Calculated properties

In6HgTe4 (01-1) surface (P-1) by r2SCAN+rVV10 -> surface energy per unit area 0.41 J/m²
Ni6K5O12 (P1) by r2SCAN+U -> ρ_calc 3.52 g/cc, signed distance to the hull of all other phases (positive above) 68 meV per atom
CsRbLa2Si2O8 (P21) by DFT-r2SCAN -> rigidity modulus 34 GPa, Young modulus 89 GPa
CsBaSb (Pnma) by DFT-HSE06 -> computed smallest direct gap 1.80 eV, computed band gap with SOC 1.75 eV
Mo2GaO6 (Pc) by r2SCAN+U -> ρ_calc 6.05 g/cc, signed distance to the hull of all other phases (positive above) 19 meV per atom
BeSiS3 (Cmc21) by HSE06+D3 -> computed band gap 2.47 eV
AlMoNb2 (P42/mmc), spin-orbit: if heavy by isotropic Eliashberg theory in r2SCAN -> isotropic Eliashberg Tc (r2SCAN, SOC-corrected where applicable) 16.3 K
D019 Ti3In (P63/mmc), (20-21) surface by DFT-r2SCAN -> surface energy per unit area 1.84 J/m²
Ta8AlIO25 (I-4) by a calculation of effective masses (r2SCAN on HSE06's structure, without spin-orbit coupling) -> DOS effective mass of electrons mde 4.27 m_0, density of states effective mass of holes mdh 3.88 m_0, average hole effective mass 3.18 m_0, minimum interband spacing to the next-higher band over near-edge electron states 2.40 eV, electron effective mass in the lightest direction 1.04 m_0, abs(Ec↑ − Ec↓) 0.00 eV
Cd2SbI (I-42d) by r2SCAN+rVV10 -> rigidity modulus 8 GPa, Young modulus 22 GPa
Nb2Sr2O7 (Ima2) by DFT-r2SCAN -> r2SCAN electronic dielectric constant 4.59
Mo2O3 (R-3c) by r2SCAN+U -> net spin moment 0.00 Bohr magnetons per atom
AlAgGeSe4 (I-4) by DFT-r2SCAN -> rigidity modulus 19 GPa, Young modulus 47 GPa
Al2S3 (I41/amd) by DFT-r2SCAN -> computed band gap 2.07 eV; vs expt.: Al2S3 (P61): band gap = 4.1 eV
Nb4Zr2Hf2AgBa4Rb3O24 (Cmm2) by DFT-r2SCAN -> rigidity modulus 101 GPa, Young modulus 252 GPa
IrB2 (Pmmn) by DFT-HSE06 -> atomic volume 9.4 A^3/atom
alpha-GeTe (R3m), temperature: 900, bands: hse06, carriers: electrons, doping: 19 by AMSET without the carriers' screening of phonons (r2SCAN's bands fitted to HSE06's, with spin-orbit coupling) -> intrinsic electron–polar-phonon scattering rate at 900 K 49.3 per ps, S (AMSET, ne = 10¹⁹ cm⁻³, T = 900 K) -369 μV/K
Rb2TeS2 (Cmc21) by DD-RSH-CAM with spin-orbit coupling -> computed band gap 2.52 eV
Cu2Li5Ge2 (P-3m1), spin-orbit: if heavy by DFT-r2SCAN -> phonon-limited resistivity at 300 K along the most conductive direction (r2SCAN, with any spin-orbit correction) 7.29 μΩ-cm, maximum-to-minimum directional resistivity ratio from r2SCAN with any spin-orbit coupling correction 17.89, electron-phonon resistivity at 77 K in the Ziman approximation 1.48 μΩ-cm, temperature coefficient of the phonon-limited resistivity at 300 K (r2SCAN, with any spin-orbit correction) 0.382 % per K, electron transport relaxation time τtr at 300 K (Drude model, r2SCAN, incl. any SOC correction) 22.2 fs, ωp (r2SCAN + SOC correction, if any) 4.55 eV
ZnSiN2 (I-42d), temperature: 300, mass of: Si, mass: 72.6 by Boltzmann equation in r2SCAN, with Si's mass set to 72.6 -> orientation-averaged phonon thermal conductivity at 300 K from the Boltzmann transport equation using r²SCAN and a modified mass for one element 63.55 W m-1 K-1, lattice thermal conductivity along the most conductive direction at 300 K (BTE, r2SCAN, atomic mass of one element changed) 70.01 W m-1 K-1, lattice thermal conductivity along the least conductive direction at 300 K (BTE, r2SCAN, one element's atomic mass modified) 60.33 W m-1 K-1, ratio of maximum to minimum directional lattice thermal conductivity at 300 K from the Boltzmann transport equation with r2SCAN and an altered atomic mass for one element 1.16, orientationally averaged lattice thermal conductivity κl at 300 K with monoisotopic elements and mass substitution on one species (Peierls–Boltzmann equation, r2SCAN) 67.84 W m-1 K-1, mean relative phonon linewidth at 300 K (BTE, r2SCAN, one element's mass changed) 0.71 %
HgMgAs4 (F222) by DFT-HSE06 -> computed band gap 0.86 eV
PrRu4B4 (P42/n) by DFT (LDA) -> atomic volume 12.2 A^3/atom
GaGeAs (P3m1) by Boltzmann equation in r2SCAN+rVV10 -> r2SCAN BTE coherent share of κ_lat at 300 K 0.74 %, lattice thermal conductivity anisotropy ratio κ_max/κ_min at 300 K (BTE, r2SCAN) 1.22, lattice thermal conductivity along the least conductive direction at 300 K (BTE, r2SCAN) 33.28 W m-1 K-1, mean phonon Γ/ω at 300 K (r2SCAN BTE) 0.52 %, isotropically averaged lattice contribution to the thermal conductivity at 300 K (vdW-corrected r2SCAN) 38.2 W m-1 K-1
OsTh4CSb2 (P-3m1) by DFT-r2SCAN -> logarithmic moment ω_log of the Eliashberg spectral function at the r2SCAN level 9.7 meV, intrinsic London penetration depth calculated with r²SCAN 99 nm, intrinsic coherence length ξ0 from r²SCAN 120 nm, spread of SC gap Δ(k) over the FS, r2SCAN 73 %, r2SCAN product λ⟨ω²⟩ of EPC constant and mean square phonon frequency 136 meV²
Sn2HfS4 (Pnma) by r2SCAN+rVV10 -> bulk modulus 37 GPa
Ac2Ge2O7 (P212121) by DFT-r2SCAN -> rigidity modulus 38 GPa, Young modulus 99 GPa
Mg6NO10H7F4 (P21) by r2SCAN+rVV10 -> atomic volume 9.7 A^3/atom
CuAu-ordered AlGaN2 (P-4m2), temperature: 300 by Boltzmann equation in r2SCAN -> Tr(κL)/3 (r2SCAN, T = 300 K) 145.2 W m-1 K-1, lattice thermal conductivity along the least conductive direction at 300 K (BTE, r2SCAN) 118.61 W m-1 K-1, lattice thermal conductivity anisotropy ratio κ_max/κ_min at 300 K (BTE, r2SCAN) 1.34, mean phonon Γ/ω at 300 K (r2SCAN BTE) 0.33 %, r2SCAN BTE coherent share of κ_lat at 300 K 0.04 %
ZnLu2O4 (Fd-3m) by DFT-r2SCAN -> ρ_calc 8.48 g/cc, cohesive energy of the solid 6.16 eV atom⁻¹
Ti2Ag3NaS6 (P31m) by r2SCAN+rVV10 -> computed smallest direct gap 0.99 eV
WRbSbO6 (Ima2) by DFT-r2SCAN -> ρ_calc 5.93 g/cc, signed distance to the hull of all other phases (positive above) -38 meV per atom, cohesive energy of the solid 5.23 eV atom⁻¹
Nb2NiTe6 (C2/m) by r2SCAN+rVV10 -> bulk modulus 42 GPa